Computed values

Compound; Space group; Case; Theory; Result
Na3Sr3Sb2Bi; -; slab model of the (10-10) surface, ca. 14 Å thick, in the ordered crystal's own setting, outermost Sr sites occupied by Eu; HISS; ionization potential 3.27 eV
Cu2AgAsS4; C2, #5; -; PET-MAD-S 1.6 (machine-learned potential); volume 19.6 Å³ per atom